Computed values

S on C's site next to S on C's site in C (Fd-3m) (charge +1, spin 1/2, about C2h symmetry, nucleus: C with 4 C at 1.52 to 1.55 Å, 3.91 Å from the atom with the most spin, mean of 4 alike) was studied in HSE06, where its smallest-magnitude principal component of the carbon-13 HFC tensor equals 6.16 MHz, its intermediate-magnitude principal value of the ¹³C hyperfine tensor equals 6.22 MHz, its largest-magnitude principal value of the ¹³C hyperfine tensor equals 8.26 MHz and its core spin-polarisation contribution to the ¹³C Fermi contact term equals -0.37 MHz.
Within HSE06, a complex of substitutional carbon on the oxygen site and substitutional carbon on the oxygen site in m-ZrO2 (charge -1, spin 1/2, on the O site with 4 Zr at a mean 2.21 Å and the O site with 3 Zr at a mean 2.09 Å, about C1 symmetry, nucleus: C with 1 C at 1.44 Å and 4 Zr at 2.14 to 2.41 Å, part of the defect, 1.44 Å from the atom with the most spin) (remark: this charge is never the stable one) is found to have a smallest-magnitude principal component of the carbon-13 HFC tensor of -19.9 MHz, an intermediate-magnitude principal value of the ¹³C hyperfine tensor of -21.2 MHz, a largest-magnitude principal value of the ¹³C hyperfine tensor of 25.0 MHz and a core spin-polarisation contribution to the ¹³C Fermi contact term of -16.1 MHz.
A complex of a carbon-on-silicon antisite defect and substitutional fluorine on the carbon site in 4H-SiC (4H polytype, charge 0, spin 1/2, on the hexagonal site of Si and the quasi-cubic site of C, about Cs symmetry, nucleus: C with 3 C at 1.57 Å, part of the defect and with the most spin) was studied in HSE06, where its smallest-magnitude principal component of the carbon-13 HFC tensor equals 45.3 MHz, its intermediate-magnitude principal value of the ¹³C hyperfine tensor equals 45.4 MHz, its largest-magnitude principal value of the ¹³C hyperfine tensor equals 237 MHz and its core spin-polarisation contribution to the ¹³C Fermi contact term equals -77.3 MHz.
A complex of substitutional carbon on the oxygen site and substitutional zirconium on the silicon site in α-quartz SiO2 (charge +1, spin 1/2, about C1 symmetry, nucleus: C with 1 O at 1.35 Å, 1 Si at 1.82 Å and 1 Zr at 2.13 Å, part of the defect and with the most spin) was studied in HSE06 (remark: a lower, rearranged state exists), where its smallest-magnitude principal component of the carbon-13 HFC tensor equals 11.7 MHz, its intermediate-magnitude principal value of the ¹³C hyperfine tensor equals 16.0 MHz, its largest-magnitude principal value of the ¹³C hyperfine tensor equals 177 MHz and its core spin-polarisation contribution to the ¹³C Fermi contact term equals -61.9 MHz.